Computed values

r²SCAN+rVV10 predicts that orthorhombic HgEuGeSe4 in #40 has a normalized first moment of the occupied Ge 4s projected density of states about the VBM of -10.66 eV, a number of electrons in occupied 4p states per Ge atom of 2.2, a number of electrons in occupied 4p states per Se atom of 4.6 and a normalized first moment of the occupied Se 4p projected density of states about the VBM of -3.52 eV. r²SCAN+rVV10 gives orthorhombic AuLaSrTe2S in #63 a normalized first moment of the occupied Te 5s projected density of states about the VBM of -10.68 eV, a number of electrons in occupied 5p states per Te atom of 4.8, a normalized first moment of the occupied Te 5p projected density of states about the VBM of -2.11 eV, a number of electrons in occupied 3p states per S atom of 4.9 and a normalized first moment of the occupied S 3p projected density of states about the VBM of -3.24 eV. r²SCAN+rVV10 predicts that RbTlTcBr6 in C2/c has a normalized first moment of the occupied Tc 4d projected density of states about the VBM of -2.82 eV, a number of electrons in occupied 4p states per Br atom of 5.4 and a normalized first moment of the occupied Br 4p projected density of states about the VBM of -1.83 eV. r²SCAN+rVV10 predicts that monoclinic GdK3As2S8 in #15 has a normalized first moment of the occupied As 4s projected density of states about the VBM of -12.92 eV, a number of electrons in occupied 4p states per As atom of 2.7, a number of electrons in occupied 3p states per S atom of 4.7 and a normalized first moment of the occupied S 3p projected density of states about the VBM of -1.92 eV. r²SCAN+rVV10 gives CsLaGeI6 in P312 a normalized first moment of the occupied Ge 4s projected density of states about the VBM of -6.10 eV, a number of electrons in occupied 4p states per Ge atom of 1.8, a number of electrons in occupied 5p states per I atom of 5.3 and a normalized first moment of the occupied I 5p projected density of states about the VBM of -1.37 eV. r²SCAN+rVV10 predicts that TlAg2SbCl6 in R-3 has a normalized first moment of the occupied Sb 5s projected density of states about the VBM of -7.50 eV, a number of electrons in occupied 5p states per Sb atom of 1.9, a number of electrons in occupied 3p states per Cl atom of 5.5 and a normalized first moment of the occupied Cl 3p projected density of states about the VBM of -2.82 eV. r²SCAN+rVV10 predicts that monoclinic VNp2K2S6 in #12 has a normalized first moment of the occupied V 3d projected density of states about the VBM of -1.21 eV, a number of electrons in occupied 3p states per S atom of 4.7 and a normalized first moment of the occupied S 3p projected density of states about the VBM of -2.92 eV. r²SCAN+rVV10 predicts that tetragonal SnInAgSe4 in #82 has a normalized first moment of the occupied Sn 5s projected density of states about the VBM of -7.91 eV, a number of electrons in occupied 5p states per Sn atom of 2.0, a number of electrons in occupied 4p states per Se atom of 4.5 and a normalized first moment of the occupied Se 4p projected density of states about the VBM of -2.39 eV. r²SCAN+rVV10 predicts that rhombohedral Ga2LiCsI8 in #148 has a normalized first moment of the occupied I 5p projected density of states about the VBM of -1.35 eV. r²SCAN+rVV10 predicts that monoclinic Tl5CsBr6 in #12 has a normalized first moment of the occupied Br 4p projected density of states about the VBM of -1.75 eV. r²SCAN+rVV10 predicts that K2HgSnTe2Se2 in Fmm2 has a normalized first moment of the occupied Se 4p projected density of states about the VBM of -1.73 eV. r²SCAN+rVV10 predicts that monoclinic AgTlRb2Cl6 in #14 has a normalized first moment of the occupied Ag 4d projected density of states about the VBM of -2.19 eV, a number of electrons in occupied 3p states per Cl atom of 5.5 and a normalized first moment of the occupied Cl 3p projected density of states about the VBM of -2.34 eV.